Simulation summary

| Crystal | Symmetry | Functional | Density of states N(E) averaged over approximately E_F ± 0.2 eV [states/eV per atom] |
|---|---|---|---|
| Hf2NbCN2 | I4mm | optB86b-vdW | 0.303 |